Simulation summary

DFT-HSE06 run on Zr5Sn3P (#193), Bi_P, 1 in 4 finished: N(E) within ~0.4 eV of E_F = 0.391 states/eV per atom
TASK run on In3Ga3AlAs7 (Cm), Fe substituting for Ga (site 2 of 3), 1 in 9 finished: net magnetic moment of the simulation cell (spin only) = 5 Bohr magnetons, largest single-site spin moment (m_max) = 3.702 Bohr magnetons
r2SCAN+SOC run on Ba2BiI (R-3m), Ca substituting for Ba, 1 in 14 finished: substitution energy = 0.60 eV
r2SCAN+rVV10 run on 2H epsilon-GaSe, B_Se (site 1 of 2), 1 in 16 (remark: doubtful) finished: net magnetic moment of the simulation cell (spin only) = 1 Bohr magnetons
DFT-PBEsol run on Hf4GeSi (P4/mcc), (101) surface, 8.1 Å film finished: surface energy γ = 2.30 J/m^2
rVV10 run on Y2CI2 (R-3m), Si substituting for C, 1 in 7 finished: calculated width of the largest electronic gap close to E_F = 0.438 eV, calculated HOMO-LUMO gap = 0.438 eV
DFT (LDA) run on MgCd2Se3 (Cm), As substituting for Se (site 2 of 6), 1 in 12 finished: calculated HOMO-LUMO gap = 0.000 eV
DFT-r2SCAN run on V3C, (100)-oriented slab, about 8 Å thick, with W for the outermost V finished: calculated VBM–CBM gap = 0.00 eV
GAM run on Pt3Ag2 (#139) (remark: doubtful: it includes the strain energy of another functional's geometry) finished: enthalpy of formation = 0.05 eV/atom
optB88-vdW run on ZrReSe4 (P-1), neutral Se interstitial, 36-atom cell, from the pure elements (remark: doubtful: it includes the strain energy of another functional's geometry) finished: defect formation enthalpy ΔH_f = 1.98 eV
PET-OMat-S (machine-learned potential) run on Zr3Ti2NbSn2Pb (#38) finished: cell volume per atom = 21.5 Å3/atom
RS-DDH run on langasite-type Ca3Al3Si2TaO14, Cd_Al, 1 in 9 finished: calculated width of the largest electronic gap close to E_F = 5.027 eV, calculated HOMO-LUMO gap = 2.414 eV, net magnetic moment of the simulation cell (spin only) = 1 Bohr magnetons, largest single-site spin moment (m_max) = 0.342 Bohr magnetons
r2SCAN+D3(BJ) run on W3VS5Se3 (#156), neutral S_Se (site 3 of 3), 36-atom cell finished: N(E) within ~0.4 eV of E_F = 0.101 states/eV per atom, spin polarization ratio near the Fermi energy = -41.19 %, net magnetic moment of the simulation cell (spin only) = 2.905 Bohr magnetons, largest single-site spin moment (m_max) = 0.971 Bohr magnetons
PBEsol+DMFT run on TiNb3Mo4 (#47), Hf_Nb (site 1 of 2), 16.7% Hf finished: maximum dynamically screened moment of a d shell in the paramagnetic state = 0.148 Bohr magnetons, max. d-shell μ_inst = 1.771 Bohr magnetons
WC run on TiPd4Al3 (R-3m) (remark: doubtful: it includes the strain energy of another functional's geometry) finished: enthalpy of formation = -0.82 eV/atom
DFT-PBEsol run on Y2GeSb, (001) film, about 8 Å thick (on the ordered crystal's own axes) finished: WF = 3.64 eV